With HSE06-D3(BJ)//r²SCAN+rVV10, we obtain for the etch step (*Si)GeH3 → *SiH + GeH2(g) (GeH2 leaving; once the site has reacted with 2 H2) on (100)-oriented Si0.5Ge0.5 with a 2×1 surface whose dimer atoms each carry one H (at the Ge that starts bonded to H at 1.53, H at 1.53, H at 1.54 and Si at 2.39 Å, whose 1.53 Å bond breaks, whose 2.39 Å bond breaks, 1.22 nm² cell) (remark: r2SCAN+rVV10 missed its lab check on barriers; a lower path may exist; one random arrangement of the alloy; the products lie above the transition state; the saddle covers only part of the step) an E_a of 1.38 eV and a maximum energy increase from any state to any later state along the reaction path, counting desorption of 2.17 eV.

With RPBE, we obtain for V_Al at the fcc Al(210) surface (ideal cut) (remark: the same calculation in r2SCAN missed its lab check on pure metals' adatoms; this ideal face wouldn't be stable in equilibrium) a migration barrier along [001] of 0.57 eV and a migration energy E_m for motion across [001] of 0.60 eV.